First-principles data

[DFT-PBEsol] Pt7Ag (Fm-3m, cubic), neutral vacancy on the Pt sublattice (V_Pt) (next to 2 Ag and 10 Pt), in the silver-rich limit, using a cell of 32 atoms: defect formation energy = 1.35 eV
[hybrid DFT (HSE06)] La2Ag4InGa3 (P-4m2), Si substituting for In, 1 in 4: density of states N(E) averaged over approximately EF ± 0.4 eV = 0.473 states/eV per atom
[hybrid DFT (HSE06)] HfZrCN (P4mm, tetragonal), Nb substitutional on Zr (Nb_Zr) (next to 2 C and 4 N), 1 of 12 replaced: density of states N(E) averaged over approximately EF ± 0.4 eV = 0.190 states/eV per atom
[DFT-PBEsol] RaBe2P2 (I4/mmm, tetragonal): V/N = 18.2 A^3/atom